Calculated properties

rev-vdW-DF2//r2SCAN+rVV10 run on amorphous SiO2 with an OH coverage of 4.1 nm⁻², etch step (*O)SiF3 + HF(g) → *OH + SiF4(g) (HF breaking the last Si-O back bond; once the site has reacted with 2 HF), initial bond lengths at one Si site: Si–F 1.56, 1.57, 1.57 Å, Si–O 1.60 Å, cell area 1.45 nm² (remark: r2SCAN+rVV10 missed its lab check on barriers; a lower path may exist; one patch of a glass that a learned potential made; one site of one small amorphous model; the surface is metastable, as it has a lower form) finished: activation barrier (from the adsorbed state) = 1.31 eV